Simulation summary

According to LDA, YSc4 (I4/mmm) has a calculated band gap of 0.00 eV.

At the PET-OMat-S (machine-learned potential) level, TaV4Si (Cmmm, #65) shows a volume per atom of 14.2 Å3/atom.

According to vdW-DF2, the (001) facet of chromium tetraphosphide (CrP4) (C2/c, #15) (7.9 Å slab) (remark: doubtful: it includes the strain energy of another functional's geometry) has a surface energy of 0.49 J m-2.

According to HSE06, Mg2Zn4S3Se3 (Cm, #8) has a lattice parameter along the a axis of 20.76 Å, a unit-cell parameter b of 3.984 Å and a lattice parameter c of 6.922 Å.

According to PBEsol, the (001) facet of bismuth niobate (BiNbO4) (I41/a, #88) (8.4 Å slab) has a surface energy of 0.60 J m-2.

According to PBEsol, the (100) facet of La5CoAu2 (Pbam, #55) (9.0 Å slab) has a WF of 2.75 eV.

According to r²SCAN, Ge substituting for In (next to 2 As and 2 P) in In3Ga3PAs5 (Pm) (1 in 6) has a lattice parameter along the a axis of 5.840 Å, a unit-cell parameter b of 4.133 Å, a lattice parameter c of 12.38 Å, an average distance from the impurity site to the 4 nearest atoms of 2.492 Å and a relative variation of the volume per atom of -0.548 %.

According to DD-RSH-CAM, Y4Al4O11 (Pm) has a calculated energy separation between the highest filled and lowest empty states of 3.564 eV.

At the vdW-DF3-opt1 level, Sc substituting for Zr (6-fold site) in hexagonal ZrO (P-62m) (5.56% Sc) shows an average DOS within approximately ±0.4 eV of the Fermi level of 0.106 states/eV per atom.

At the r²SCAN level, the (101) facet of VIr3In2 (P4/mmm, #123) (8.4 Å slab) shows a calculated band gap of 0.00 eV.

According to HSE06, a neutral missing nitrogen atom (VN) (site 2 of 7) in InGa2Al4N7 (R3m, #160) (supercell size: 42 atoms) has a calculated widest gap in the density of states around EF of 2.265 eV and a calculated energy separation between the highest filled and lowest empty states of 0.000 eV.

At the r²SCAN level, Ni3Fe2Cu3 (Cmmm, #65) (remark: doubtful: the cell and its end members may not have kept one structure) shows an alloy formation enthalpy from the Cmmm parent compounds Ni3Cu5 and Ni3Fe5 of 26.65 meV/atom.

According to PBEsol+DMFT, the (110) facet of Zr2CoNiSb2 (I-42d, #122) (4.3 Å slab) has a maximum PM-phase persistent d-shell moment of 0.069 μ_B, a largest equal-time local magnetic moment of any d shell of 1.400 μ_B and a ratio of the quasiparticle effective mass to the band mass of 1.039.

According to optB88-vdW, hafnium incorporated on the vanadium sublattice (Hf_{V}) in VNbO4 (Pmma, #51) (1 in every 4 substituted) has a net spin magnetisation per cell of 6.925 μ_B and a maximum atom-resolved spin moment of 1.658 μ_B.

According to HSE06, the (11-20) facet of ordered Mg0.2Cd0.8S (R3m, #160) (6.2 Å slab) has a calculated lowest direct band-gap energy E_dir of 2.966 eV.

According to HSE06, germanium incorporated on the phosphorus sublattice (GeP) (next to 1 Ga and 3 In) in In4GaP2As3 (P1, #1) (1 in every 6 substituted) (remark: doubtful: it includes the strain energy of another functional's geometry) has a substitution energy of 1.76 eV.

According to DD-RSH-CAM, arsenic incorporated on the sulfur sublattice (AsS) (site 3 of 4) in RbSbS2 (P-1, #2) (1 in every 16 substituted) has a calculated energy separation between the highest filled and lowest empty states of 1.638 eV, a net spin magnetisation per cell of 1 μ_B and a maximum atom-resolved spin moment of 0.469 μ_B.

According to PBEsol, platinum incorporated on the palladium sublattice (PtPd) in β-PdCu (1 in every 16 substituted) has an average DOS within approximately ±0.4 eV of the Fermi level of 1.124 states/eV per atom.

At the HSE06 level, Ta4VGe3 (I4/mcm, #140) (remark: doubtful: it includes the strain energy of another functional's geometry) shows a formation energy of -0.49 eV per atom.

According to r²SCAN, tellurium incorporated on the antimony sublattice (TeSb) (site 2 of 5) in BeSb2 (C2/c, #15) (1 in every 32 substituted) has a substitution energy of 0.31 eV.

At the r²SCAN level, the (101) facet of FrCdP (P4/nmm, #129) (8.0 Å slab) shows a surface energy of 0.41 J m-2.

At the r²SCAN level, iron incorporated on the nickel sublattice (FeNi) in CaNi4Sn2 (I4/mcm, #140) (1 in every 16 substituted) (remark: doubtful) shows a net spin magnetisation per cell of 3.753 μ_B.

At the PBEsol level, Au2CuAgS8 (P2, #3) shows an alloy formation enthalpy from the P2/c parent compounds AuAgS4 and AuCuS4 of 11.44 meV/atom.

According to MGGAC, the (11-20) facet of Sn3SeTe2 (P-3m1, #164) (8.7 Å slab) has a conduction band minimum below the vacuum level of 3.98 eV.